Calculated properties

Task: estimate the r2SCAN meta-GGA result for a Ga atom (bonded to 5 O; 3.35 Å from the defect) at an O vacancy holding one H (charge -1; as H on metal; the missing O was bonded to 1 Ga and 3 Zn; nearest metals Zn at 1.7 Å, Zn at 1.9 Å, Ga at 2.2 Å, Zn at 2.6 Å and Ga at 3.2 Å) in amorphous Ga-Zn mixed oxide with a molar Ga-to-Zn ratio of 1:1 (remark: such values missed their lab check; a learned potential made the glass; metals trap two of the electrons; the sign means little, as η is near 1).
Answer: ⁷¹Ga C_Q 8.0 MHz and quadrupole asymmetry parameter η 0.99

Q: What does HSE06 on r²SCAN geometries give for a Ga atom (bonded to 4 O; 2.74 Å from the defect) at interstitial H (charge +1; as a hydroxyl; nearest metals Ga at 2.4 Å, Ga at 2.5 Å, Ga at 2.7 Å, Ga at 3.1 Å and Ga at 3.4 Å) in amorphous Ga-Zn mixed oxide with a molar Ga-to-Zn ratio of 5:1 (remark: such values missed their lab check; a learned potential made the glass; includes a lasting rearrangement of the glass; the sign means little, as η is near 1)?
A: The ⁷¹Ga C_Q is -16.6 MHz.

Task: estimate the r2SCAN meta-GGA result for a Ga atom (bonded to 4 O; 3.99 Å from the defect) at an O vacancy holding one H (charge +1; as H on metal; the missing O was bonded to 1 In, 2 Ga and 1 Zn; nearest metals Ga at 2.0 Å, Zn at 2.1 Å, In at 2.3 Å, Ga at 2.4 Å and Ga at 3.4 Å) in In-Ga-Zn oxide (amorphous, 2:3:1 metal atomic ratio) (remark: such values missed their lab check; a learned potential made the glass; includes a lasting rearrangement of the glass).
Answer: ⁷¹Ga C_Q 13.7 MHz and quadrupole asymmetry parameter η 0.30